- zircon-type hafnium orthosilicate, F_O–Hᵢ pair, charge +1, spin 1/2, about C1 symmetry, nucleus: Hf with 8 O at 2.11 to 2.27 Å, 4.11 Å from the atom with the most spin: hybrid DFT (HSE06) (remark: this charge is never the stable one; the isotropic part lacks core polarization) ¹⁷⁷Hf Fermi contact hyperfine interaction 7.68 MHz, axial part (A∥ − A_iso)/2 of the ¹⁷⁷Hf hyperfine tensor 0.84 MHz
- hydroxylated (1̄11) surface of monoclinic HfO₂ (2.3 terminal OH/nm², 2.3 bridging OH/nm², 2.3 H₂O/nm²), O atom (bonded to 2 H, and to Hf of the surface; donating an H bond to O) of intact adsorbed H2O, surface coverage 0.76 nm⁻²: r²SCAN+rVV10 smallest bond length d(O–H) 0.97 angstrom, longest O-H bond distance 1.01 angstrom, adsorbate–surface O–Hf bond length 2.28 angstrom, H···acceptor distance of the hydrogen bond donated to O 1.62 angstrom, height relative to the topmost heavy atom of the surface before adsorption 0.2 angstrom
- aluminium nitride, C_N–Hᵢ pair, charge state +1, Cs symmetry: PBEsol at r²SCAN's lattice length of the defect's C-H bond 1.119 angstrom
- elemental silicon, Au_Si–Crᵢ pair, charge +1, spin 1, about C3v symmetry, nucleus: Si with 4 Si at 2.35 to 2.36 Å, 8.21 Å from the atom with the most spin, mean of 3 alike: hybrid DFT (HSE06) (remark: may be spin-contaminated) spin-up minus spin-down electron count in the atom's Voronoi cell -0.032 electrons, net s-electron spin within the atom's projector augmented-wave sphere -0.002 electrons, PAW-sphere p spin population of the atom -0.014 electrons, d-orbital spin population in the atom's PAW sphere -0.001 electrons
- solution-phase equilibrium [Pb(CH₂N₅)(H₂O)₄]⁺ ⇄ [Pb(CH₂N₅)(OH)(H₂O)₃] + H⁺ (solvent: water), ligand, in any protonation state: 5-aminotetrazolate: PBE0-D3(BJ)/SMD//B3LYP-D4 with 12 explicit outer waters (remark: the same calculation in ωB97M-V/SMD missed its lab check; the method's mean absolute error on like measurements is 2.2 log units) pK_a at 25 °C 6.5
- amorphous oxide of Ga and Zn in the atomic ratio 1:1, O atom (bonded to 3 Ga; 2.78 Å from the defect) at an O vacancy holding two H (charge +2; as one H on metal and a hydroxyl; the missing O was bonded to 2 Ga and 1 Zn; nearest metals Ga at 1.5 Å, Zn at 2.4 Å, Ga at 2.5 Å, Zn at 3.1 Å and Zn at 3.3 Å): DFT (r2SCAN) (remark: not checked against measurements; a learned potential made the glass; without the cell's charged background, about 0.2 eV higher per unit of positive charge; with the core hole its sign may differ) O 1s BE shift (initial state only) vs. mean O BE of the defect-free film 0.25 eV, initial-state O 1s core-level binding energy shift relative to the same atom in the defect-free structure 0.09 eV
- a free-standing (100) film of 8 cation layers cut from tetragonal (P42/nmc) ZrO2, indexed on a 3.6 × 3.6 × 5.2 Å cell, with 1 NH3 taken up on each face per 37 Å² cell: r²SCAN+rVV10 (remark: not checked against measurements; it may have no barrier to the lower form; sensitive to the arrangement of H; only metastable; the k-mesh can miss a band edge) EA (bulk band edge, mean of both faces) 1.75 eV
- reaction AlH3(N(CH3)3)* → AlH3* + N(CH3)3* on Al-terminated Al3Ti(110) precovered with 3.6 CH3CH(CH3)O per nm², slab cell with a surface area of 1.4 nm²: RPBE//rev-vdW-DF2 (remark: the layer rearranges into a higher form than its reference, and a lower one may exist; the barrier may be far too high, as the top wasn't joined to the reactant; no saddle, as the path falls straight to the products; the reactant is unbound in this method, so this means little) barrier along the proposed path, relative to the adsorbed reactant 0.14 eV
- (101)-oriented α-cristobalite SiO₂ with a single-silanol surface concentration of 4.9 × 10¹⁴ cm⁻², Ru atom (in C5H5O3Ru; bonded to 3 C, and to 2 O of the surface) of the adsorbed product of the step O-Ru(C5H5)* + O3 → O-Ru(C5H5O3)* (earlier: RuCp2 binds at O-H and loses Cp as CpH), surface coverage 0.61 nm⁻²: r²SCAN on r²SCAN+rVV10 geometries (remark: the product may have lower forms) net Bader charge of the ruthenium atom in the ground state 0.91 e, QTAIM charge of Ru in the presence of the core hole, including the hole's charge 0.77 e, ground-state μ_spin(Ru) 1.80 μ_B, Ru local magnetic moment (spin part, with core hole) 1.31 μ_B, increase in the adsorbate's Bader electron population with the core hole (an overestimate of the charge transfer) 0.41
- Al(Me-amd)(C2H5)2 adsorbed on Al/Cu-terminated η2-CuAl(001) (axes b < c < a), Me-amd: N,N'-dimethylacetamidinate: detailed balance with unit sticking on r²SCAN+rVV10//rev-vdW-DF2 (remark: the same calculation in rev-vdW-DF2 missed its lab check on binding energies) desorption rate constant at 200 °C, log10(k/s⁻¹) 1.6, desorption rate constant at 300 °C, log10(k/s⁻¹) 5.1, desorption rate constant at 400 °C, log10(k/s⁻¹) 7.6
- the reaction Si2H6* → SiH3SiH2* + H* on Mo(321) precovered with 6.3 I per nm², 1.11 nm² cell: harmonic transition-state theory on RPBE//rev-vdW-DF2 (remark: the layer rearranges into a higher form than its reference, and a lower one may exist; an adsorbate has partly split; an adsorbed state may be short-lived; it may split as it lands; the saddle is mainly another motion than the bond's breaking) 200 °C forward rate constant, log10(k/s⁻¹) 11.7, 300 °C forward rate constant, log10(k/s⁻¹) 12.0, 400 °C forward rate constant, log10(k/s⁻¹) 12.2
- clean Cu(111), Cl atom (bonded to Ta) of intact adsorbed TaCl5, surface coverage 1.14 nm⁻²: r²SCAN ΔSCF on r²SCAN+rVV10 geometries (remark: not checked against measurements; a charge-transfer final state, so the main line may lie higher) ΔEB(Cl 2p3/2) + Φ(adsorbate-free surface), relative to the average over 5 Cl bonded to Ta in gaseous TaCl₅ -3.13 eV, final-state (screening) part of the Cl 2p3/2 shift (relative to Cl bonded to Ta in gaseous TaCl5, a mean over 5 such atoms, after adding the adsorbate-free surface's work function) -2.28 eV
- amorphous oxide of In and Ga in the atomic ratio 3:1, In atom (bonded to 6 O; 3.96 Å from the defect) at interstitial H (charge -1; as H on metal; nearest metals Ga at 1.7 Å, In at 2.0 Å, Ga at 2.6 Å, In at 3.6 Å and Ga at 3.7 Å): HSE06 on r²SCAN geometries (remark: such values missed their lab check, which had only other elements; a learned potential made the glass; usually not the lowest form at this charge) QCC C_Q for In-115 -181 MHz
- amorphous oxide of In and Ga in the atomic ratio 1:1, O atom (bonded to 3 In; 3.23 Å from the defect) at an O vacancy holding one H (charge -1; as H on metal; the missing O was bonded to 3 In and 1 Ga; nearest metals Ga at 1.9 Å, In at 2.4 Å, In at 2.6 Å, In at 2.7 Å and In at 3.1 Å): DFT (r2SCAN) (remark: not checked against measurements; a learned potential made the glass; it may ionize in a larger cell; metals trap two of the electrons, and in HSE06 such forms are almost never as stable as charge +1; includes a lasting rearrangement of the glass; without the cell's charged background, about 0.2 eV higher per unit of positive charge; with the core hole its sign may differ) O 1s BE shift (initial state only) vs. mean O BE of the defect-free film -0.38 eV, initial-state O 1s core-level binding energy shift relative to the same atom in the defect-free structure 0.06 eV
- gaseous GaH2, name: gallium dihydride: binary-encounter-Bethe (BEB) theory on G0W0 levels//ωB97X-D3(BJ) (remark: not checked against measurements) total electron impact ionisation cross-section at 50 eV 4.49 Å², total electron impact ionisation cross-section at 70 eV 4.55 Å², total electron impact ionisation cross-section at 100 eV 4.31 Å², total electron impact ionisation cross-section at 200 eV 3.45 Å², total electron impact ionisation cross-section at 500 eV 2.19 Å², total electron impact ionisation cross-section at 1000 eV 1.41 Å²
- a single Pd adatom at an A step (with a square microfacet) of Rh(111): transition-state theory on RPBE with PBEsol's prefactor (remark: the same calculation in r2SCAN+rVV10 missed its lab check on barriers; only a scale, as the barrier is under 3 kT) k_terrace per path for hopping (T = 250 °C) 1.4e+11 s⁻¹, k_terrace per path for hopping (T = 400 °C) 2.4e+11 s⁻¹
- a-In₂O₃, reaction In-O + NH3 → In-NH2 + H-O of one molecule with one In-O bond, at one 2.21 Å bond picked for a low transition state, with the attacked In bonded to 5 O, and the leaving O to 4 In at angles of 86°, 94° and 146° to the bond, in the product: r²SCAN+rVV10 (remark: a learned potential made the glass; other bonds change too) separation between the In under attack and the departing O 3.12 angstrom, In(attacked)–N(molecule) distance 2.14 angstrom, N–H distance (N from the molecule, H the transferred atom) 2.74 angstrom, distance between the leaving O and the transferred H 1.03 angstrom
- scission of the Ge–O linkage in Ge(GeH₃)₂(OH)–OGeH₃ (cluster representing the native oxide on Ge) by HF in water, 3 additional explicit water molecules, 1 M etchant, associative mechanism: ωB97M-V/SMD//B3LYP-D4 (remark: this method missed its lab check; the change with temperature is unreliable) Gibbs free energy of activation ΔG‡ at 80 °C for the greatest climb from the reactants or any previously reached minimum 60.2 kJ mol⁻¹, log10 of the reaction rate per bond in 1/s from the Eyring equation at 80 °C with 1 M etchant 4.0
- gaseous SiH3(CH2Ph), name: (benzyl)silane: G0W0@ωB97X-D3(BJ)//ωB97X-D3(BJ) ionisation energy of occupied level 7, counted from the highest, degenerate levels grouped 13.1 eV, ionisation energy of occupied level 8, counted from the highest, degenerate levels grouped 13.8 eV, ionisation energy of occupied level 9, counted from the highest, degenerate levels grouped 14.3 eV, ionisation energy of occupied level 10, counted from the highest, degenerate levels grouped 15.6 eV, ionisation energy of occupied level 11, counted from the highest, degenerate levels grouped 17.0 eV, ionisation energy of occupied level 12, counted from the highest, degenerate levels grouped 17.7 eV
- single ruthenium adatom at the Si-substituted A step (square microfacet) of Ru(0001), Si in every third edge site: transition-state theory on r²SCAN+rVV10 with PBEsol's prefactor (remark: this method missed its lab check on barriers; functionals disagree on its spin; the slab's magnetism may be an artefact; the added element's arrangement is assumed) per-path rate constant for hopping along the foot of the step at 25 °C 1.5e-07 s⁻¹, per-path rate constant for hopping along the foot of the step at 100 °C 0.0013 s⁻¹, per-path rate constant for hopping along the foot of the step at 250 °C 42 s⁻¹, per-path rate constant for hopping along the foot of the step at 400 °C 13000 s⁻¹
- alpha-aluminium oxide, Zn_Al–Zn_Al pair, charge +1, spin 3/2, about C1 symmetry, nucleus: Zn with 6 O at 1.92 to 2.14 Å, part of the defect, 2.05 Å from the atom with the most spin: DD-PBE0 on HSE06 geometries (remark: the ground state is unsure) zinc-67 nuclear quadrupole coupling constant (NQCC) 17.8 MHz, spin-up minus spin-down electron count in the atom's Voronoi cell 0.132 electrons
- NbN [P-6m2], Ga migration by the vacancy mechanism, on N's site, paired with a vacancy of N: optB86b-vdW on r²SCAN geometries (remark: not checked against measurements) solute–vacancy binding energy (positive = attractive) 0.49 eV
- gallium(III) arsenide, Ga_As–Zn_Ga pair, charge -1, atom: Zn with 3 As at 2.39 Å and 1 Ga at 3.07 Å, part of the defect: PBEsol ΔSCF on r²SCAN geometries (remark: such values missed their lab check, which had only other elements; one k-point can split like atoms by about 0.3 eV) Zn 2p binding energy minus that of zinc substituting for gallium in charge state -1 0.47 eV
- ordered Hf₀.₅Zr₀.₅O₂ [Pc, monoclinic], N_O–W_Hf pair, polar orthorhombic phase, Hf and Zr in alternate (001) planes, charge -1, spin 1, on the O site with 2 Hf and 2 Zr at a mean 2.19 Å, about C1 symmetry, nucleus: Zr with 6 O at 2.11 to 2.33 Å and 1 N at 2.18 Å, 3.35 Å from the atom with the most spin: r²SCAN on HSE06 geometries spin-up minus spin-down electron count in the atom's Voronoi cell 0.017 electrons